Crystal	System	Theory	Remark	Result
amorphous indium gallium oxide with an atomic In:Ga ratio of 1:1	Ga atom (bonded to 4 O; 3.42 Å from the defect) at interstitial H (charge -1; as a hydroxyl; nearest metals Ga at 2.3 Å, Ga at 2.6 Å, In at 2.6 Å, In at 2.9 Å and Ga at 3.1 Å)	r2SCAN meta-GGA	not checked against measurements; a learned potential made the glass; metals trap two of the electrons, and in HSE06 such forms are almost never as stable as charge +1; includes a lasting rearrangement of the glass; without the cell's charged background, about 0.2 eV higher per unit of positive charge; with the core hole its sign may differ	initial-state chemical shift of the Ga 1s binding energy from its mean in the defect-free film 0.24 eV; initial-state gallium 1s core-electron binding energy minus that of the same atom without the defect 0.10 eV
clean In0.5Ga0.5As(110)	N atom (bonded to 2 H and N, and to Ga of the surface) of intact adsorbed N2H4, coverage 0.69 per nm²	r2SCAN on r2SCAN+rVV10 geometries	the alloy is an ordered stand-in	net Bader charge of the nitrogen atom in the ground state -0.89 e; Bader charge of N with the core hole (hole charge included) -1.01 e; adsorbate's uptake of Bader electrons in response to core ionisation (overstates the charge transfer) 0.33
(2×2)-O/Ru(0001) (0.25 ML, hcp hollow)	F atom (bonded to C) of intact adsorbed CF, coverage 0.99 per nm²	RPBE ΔSCF on r2SCAN+rVV10 geometries	not checked against measurements; at best metastable, as a reacted form is lower	BE(F 1s) + Φ(adsorbate-free surface) − BE(F 1s, F bonded to H in HF gas) -3.54 eV
the reaction Ir(acac)(CO)2* → Ir(acac)(CO)* + CO* on Ir(211) precovered with 5.5 H per nm²	1.82 nm² cell, acac: acetylacetonate	harmonic transition-state theory on rev-vdW-DF2	this method missed its lab check on clean surfaces' barriers; an adsorbed state may be short-lived; may be too fast, as any rise to the separated fragments isn't counted	log₁₀ of the forward rate constant kf (s⁻¹) at 200 °C 12.6; log₁₀ of the forward rate constant kf (s⁻¹) at 300 °C 12.6; log₁₀ of the forward rate constant kf (s⁻¹) at 400 °C 12.6